Computed values

At the r2SCAN+rVV10 level, a freestanding (110)-oriented monoclinic HfO<sub>2</sub> (P21/c) thin film with a thickness of 8 cation layers (clean surface, 2×1 supercell) (remark: the same calculation in HSE06 missed its lab check; the k-mesh can miss a band edge) shows an IE from the bulk valence band edge (two-face mean) of 6.20 eV.